crystal	space group	case	theory	remark	result
bulk solid In<sub>2</sub>O<sub>3</sub>	Ia-3	etch reaction 1/2 In2O3(s) + 3 CH3OH(g) → In(OCH3)3(g) + 1.5 H2O(g)	ωB97M-V//r2SCAN+rVV10	only r2SCAN+rVV10 has a lab check's verdict	overall reaction energy per atom removed 2.87 eV
substitutional Ga at the Ni site 4.2 Å below the Al/Ni-terminated NiAl(110) surface	-	-	BEEF-vdW on rescaled rev-vdW-DF2 geometries	the same calculation in rev-vdW-DF2 missed its lab check on pure metals	substitution energy (Ga taken from gaseous GaH3 minus 3/2 H2, Ni returned to ferromagnetic solid Ni) 0.58 eV
first transition state in the aqueous cleavage of the B-N bond of B(OH)2-NHB(NH2)2 (a cluster model of boron nitride) by water (helped by H3PO4)	-	3 further explicit waters, etchant at 1 mol/L, associative path; at this point: B-O forms	ωB97M-V/SMD//B3LYP-D4	-	B-N Wiberg bond order (bond to the leaving group) 0.69; intrinsic atomic orbital charge on the central B 0.90 e; intrinsic atomic orbital charge on the leaving N -0.72 e; B-O Wiberg bond order (forming bond) 0.24
(3-aminopropyl)triethoxysilane adsorbed on β-Si3N4(0001) with 6.0 NH2 and 6.0 NH per nm²	-	associative (non-dissociative) adsorption at 0.67 nm⁻²	HSE06-D3//r2SCAN+rVV10	not checked against measurements	adsorption energy (negative if bound) -1.04 eV
methylated amorphous SiO<sub>2</sub> with 2.8 Si-CH<sub>3</sub>/nm² and 1.4 OH/nm² (model of SiOCH)	-	tetrakis(dimethylamido)titanium adsorbed, 1.45 nm² supercell	transition-state theory on HSE06-D3(BJ)//r2SCAN+rVV10	not checked against measurements; one patch of a glass that a learned potential made; the slab may have a lower form	Arrhenius activation energy of molecular desorption (250 °C) 0.92 eV; log10 of the rate constant of molecular desorption in s⁻¹ (150 °C) 8.4; log10 of the rate constant of molecular desorption in s⁻¹ (250 °C) 10.5; log10 of the rate constant of molecular desorption in s⁻¹ (350 °C) 12.0; log10 of the rate constant of molecular desorption in s⁻¹ (450 °C) 13.0
(100) silicon substrate, originally bare with buckled dimers in a p(2×2) pattern, that has taken up 5.1 × 10¹⁴ HCl/cm²	-	recoil ejection of SiHCl from the surface, one run with SiHCl recoiling as a unit at an initial 6.046 eV along the outward normal, bound to the surface by 2 Si–Si bonds, its Si starting 1.93 Å below the uppermost atom, 1.18 nm² supercell at 0 K	r2SCAN molecular dynamics	-	rise of the SiHCl (at 13.68 fs) 0.560 Å; rise of the SiHCl (at 26.87 fs) 1.03 Å; rise of the SiHCl (at 44.47 fs) 1.52 Å; rise of the SiHCl (at 75.27 fs) 2.01 Å; rise of the SiHCl (at 138.68 fs) 2.5 Å; rise of the SiHCl (at 217.17 fs) 3 Å
4H-SiC(000-1) with bilayer-height steps and H termination away from the reaction site	-	reaction Cl* + H* → HCl(g) (recombinative desorption) at an atom of a step's edge and a top atom bonded to it (Si-Cl and C-H), 2.62 nm² surface cell	r2SCAN+rVV10	-	zero-point correction to the reaction energy (to the separated products) -0.16 eV
the transition state of the gas-phase reaction Si(OCH3)3(CH2CH2CH3) + Si(OH)(NH2)3 → Si(NH2)3(OSi(OCH3)2(CH2CH2CH3)) + CH3OH	-	singlet path; second reactant: a molecular model of a silanol on nitride; surface modeled: silicon nitride	ωB97X-D3(BJ)	-	H-O distance (forming bond) 1.14 Å; H-O Mayer bond order (forming bond) 0.56
clean (111) facet of Cu	-	reaction MoCl5 → MoCl4* + Cl* at a full inhibitor layer of ethanol (bound by EtOH → C2H5O* + ½ H2; 4.7 per nm²), 1.48 nm² supercell	r2SCAN+rVV10	not checked against measurements; an unconfirmed saddle; the inhibitors move aside, over an unknown barrier	transition-state energy (relative to the separated reactants) -2.84 eV; activation barrier (from the adsorbed state) 0.46 eV; shift of the transition-state energy by the inhibitor (inhibited less uninhibited surface, each at its best site) 0.73 eV
bare Mo(110) versus methylated amorphous SiO2 (a model of SiOCH), with 2.8 Si-CH3 and 1.4 OH per nm²	-	initial uptake of bis(ethylcyclopentadienyl)ruthenium after the inhibitor 3-hexyne (100 Pa; a layer with a one-molecule gap in each cell wherever it stays), precursor at 10 Pa	transition-state theory on r2SCAN+rVV10 (no better than guessing on published processes)	this method missed its lab check on sticking probabilities; first steps on ideal surfaces, not a film's selectivity; one patch of a glass that a learned potential made; the limits are for a further step that takes 1 s or no time; the slab may have a lower form; this approach missed its lab check on selectivity; uptake on Mo(110) is rough; uptake on SiOCH may be too high	lower limit of log10 of the uptake rate on Mo(110) over that on SiOCH (150 °C) 16.3; upper limit of log10 of the uptake rate on Mo(110) over that on SiOCH (150 °C) 20.2
gas-phase dissociative ionization e⁻ + Ru(Me-amd)(CO) → Ru(CO) + Me-amd⁺ (rearranged) + 2 e⁻	-	Me-amd: N,N'-dimethylacetamidinato	ωB97M-V//ωB97X-D3(BJ)	not checked against measurements	thermochemical threshold energy at 0 K 11.60 eV
[IrCl4(H2O)2]- in aqueous media	-	singlet with an octahedral ligand arrangement	ωB97M-V/SMD//B3LYP-D4 with no outer waters	-	HOMO energy -8.541 eV; LUMO energy (may be a diffuse state) 0.638 eV; continuum solvation energy -268.0 kJ/mol; dipole moment (about the center of mass) 10.13 D
dipolar dissociation (DD) channel e⁻ + SiH<sub>2</sub> → H⁻ + [SiH]⁺ + e⁻ (gas phase)	-	-	r2SCAN-D4//ωB97X-D3(BJ)	not checked against measurements	thermochemical threshold energy at 0 K 10.64 eV
TaPd2	Immm	-	r2SCAN + SOC	not checked against measurements	ballistic conductance per area (across the (111) plane) 0.873 ×10¹⁵ S/m²; ballistic conductance per area (mean over all planes) 0.772 ×10¹⁵ S/m²
reaction 3 RhCl(PF3)2(g) + 11/2 SiH3CH3(g) → Rh3Si4(s) + 6 PF3(g) + 3/2 SiCl2(g) + 33/4 H2(g) + 11/2 CH3(g)	-	-	optB88-vdW//rev-vdW-DF2	this method missed its lab check, putting depositions too far uphill	electronic reaction energy 6.34 eV; reaction free energy with each gas at 1 bar (200 °C) -2.82 eV; reaction free energy with each gas at 1 bar (300 °C) -4.45 eV; reaction free energy with each gas at 1 bar (400 °C) -6.09 eV
Mg/Si co-substituted wurtzite AlN with cation-site fractions of 8.33% Mg and 8.33% Si	-	unstressed, disorder represented by a single Al<sub>40</sub>Mg<sub>4</sub>Si<sub>4</sub>N<sub>48</sub> quasirandom cell	HSE	the same calculation in r2SCAN+rVV10 missed its lab check	optical permittivity perpendicular to c 4.15; optical permittivity along c 4.33
monoclinic InGaZnO<sub>4</sub>	P2/m	interstitial hydrogen atom (H<sub>i</sub>), ordered cations, minimum-energy point on the diffusion path	HSE	a rival form or path lies close; not checked against measurements	lowest principal value of the elastic dipole (positive if it expands the crystal) (charge +1, Fermi level at the valence band top) 1.3 eV; middle principal value of the elastic dipole (positive if it expands the crystal) (charge +1, Fermi level at the valence band top) 4.4 eV; highest principal value of the elastic dipole (positive if it expands the crystal) (charge +1, Fermi level at the valence band top) 9.9 eV
2H-MoS<sub>2</sub>	-	substitutional beryllium impurity at the molybdenum site (Be<sub>Mo</sub>), under the most favourable growth conditions for the dopant, Δμ_Be = -2.47 eV and Δμ_Mo = -2.97 eV relative to the elemental phases	r2SCAN+rVV10 with HSE06 band edges	the defect may not keep this charge in a larger cell; not checked against measurements	formation energy with Fermi level at valence band top (charge +2) 4.98 eV
amorphous HfO<sub>2</sub> with 6.7 OH/nm²	-	reaction OH* + Hthd → thd* + H2O (Hthd = 2,2,6,6-tetramethyl-3,5-heptanedione (enol)), lateral cell area 2.39 nm², under 10 Pa of gas	transition-state theory on HSE06-D3(BJ)//r2SCAN+rVV10	r2SCAN+rVV10 missed its lab check on sticking probabilities; no saddle was found; one patch of a glass that a learned potential made; other bonds change too; with estimated vibrations	log10 of the net rate per site in s⁻¹, ignoring competing reactions (150 °C) 4.1; log10 of the net rate per site in s⁻¹, ignoring competing reactions (250 °C) 4.2; log10 of the net rate per site in s⁻¹, ignoring competing reactions (350 °C) 4.2; log10 of the net rate per site in s⁻¹, ignoring competing reactions (450 °C) 4.2
monoclinic InAl<sub>7</sub>N<sub>8</sub>	Cm	interstitial arsenic atom (As<sub>i</sub>), alloy with an ordered atomic arrangement	r2SCAN with HSE06 band edges	a lower state may be missing; not converged with the cell's size; the host's gap may be too narrow	transition level above valence band (0/-1) 3.14 eV; transition level below conduction band (0/-1) 1.39 eV
Ge(100)-(2×1):H with one H bonded to each Ge of every dimer	-	band of the symmetric Hf-N stretch of N bonded to two C and Hf (mixed with the rock of CH3 bonded to N; one mode per cell) at the reacting site after the step Ge-H* + Hf(NMe2)4 → Ge-Hf(NMe2)3* + HNMe2, cell area 1.3 nm²	r2SCAN+rVV10	the product may have lower forms	mean length of the stretching bonds 2.004 Å; Cartesian force constant between the bond's two atoms (along the bond) 20.5 eV/Å²; share of the named motion in the band 46 %
amorphous In-Ga-Zn-O (In:Ga:Zn = 1:4:1)	-	O atom (bonded to 3 Ga and 1 Zn at 1.86 to 2.24 Å), pristine, quenched model 2	LAK on r2SCAN geometries	such values missed their lab check; a learned potential made the glass	quadrupole coupling C_Q of ¹⁷O 1.25 MHz
a-Al<sub>2</sub>O<sub>3</sub> surface, F surface density 7.2 nm⁻²	-	top Al atom (originally bonded to 2 O and 2 F) carrying 2 CO, 1.11 nm² surface cell	r2SCAN+rVV10	a state may be metastable; one patch of a glass that a learned potential made; the surface is metastable, as it has a lower form	Bader charge of the Al atom 2.60 e; total Bader charge of the ligands -0.03 e; outward displacement of the Al atom 0.10 Å; length of the Al atom's shortest bond to the surface 1.74 Å; number of the Al atom's remaining bonds to the surface 4
amorphous Ga-Zn oxide (Ga:Zn = 5:1)	-	interstitial H (charge 0; as H on metal; nearest metals Zn at 1.9 Å, Ga at 2.2 Å, Ga at 2.8 Å, Ga at 2.9 Å and Ga at 3.0 Å)	LAK on r2SCAN geometries	not checked against measurements; a learned potential made the glass; this form is never the stable one in HSE06	standard deviation of the whole ESR pattern from In, Ga and H hyperfine splittings 21.5 mT; standard deviation of the whole ESR pattern from In, Ga and H hyperfine splittings (without the nucleus that adds most) 4.3 mT; participation ratio of the spin (as a share of a cell of about 170 atoms) 0.024
adsorbed CC(C)O on Ru(10-15)	-	-	rev-vdW-DF2	this method missed its lab check	formation energy (against CH4(g), H2O(g) and H2(g)) 3.73 eV
gas-phase reaction e + TeO<sub>2</sub>Br → TeOBr + O⁺ + 2e	-	-	CCSD(T)//ωB97X-D3(BJ)	not checked against measurements	thermochemical threshold energy at 0 K 15.98 eV
uncovered (110) face of molybdenum	-	O atom (bonded to H and S) of intact adsorbed MeSO3H, surface coverage 0.89 nm⁻²	RPBE ΔSCF on r2SCAN+rVV10 geometries	its lab check passed, but had no case like this; at best metastable, as a reacted form is lower	core-level O 1s binding energy (from the Fermi level, calibrated to one measured line) 533.71 eV
the gas-phase dissociative electron attachment e⁻ + SiMe2I → SiMeI + CH3⁻	-	-	r2SCAN-D4//ωB97X-D3(BJ)	not checked against measurements	thermochemical threshold energy at 0 K 2.63 eV
reaction Ir(cyclo[CCHCHCHCH])(CO)2* → Ir(CO)2* + cyclo[CCHCHCHCH]* on Si-terminated IrSi(011) (axes b < a < c)	-	-	optB88-vdW//rev-vdW-DF2	the same calculation in rev-vdW-DF2 missed its lab check	activation barrier from the adsorbed reactant 0.62 eV
hydrated C<sub>4</sub>H<sub>5</sub>O<sub>6</sub>⁻ ion in solution	-	singlet, protonated at alcohol O ×2 and carboxyl O; ligand, in any protonation state: L-tartrate	B3LYP-D4/C-PCM with no outer waters	-	O-H bond length of the most positive H 0.977 Å; zero-point energy 265.9 kJ/mol
atomic F on the Ni/Si-terminated NiSi(111) surface	-	axes b < a < c, 1.3 F atoms/nm², most stable site	BEEF-vdW on rescaled rev-vdW-DF2 geometries	the same calculation in rev-vdW-DF2 missed its lab check on pure metals	adsorption energy (F taken from gaseous HF minus ½ H2, negative if exothermic) -1.80 eV
tetragonal WSi<sub>2</sub>	I4/mmm	interstitial sodium diffusion	RPBE on r2SCAN geometries	not checked against measurements	migration barrier (within the (001) plane) 2.07 eV; upper bound on the migration barrier (in all three dimensions) 3.31 eV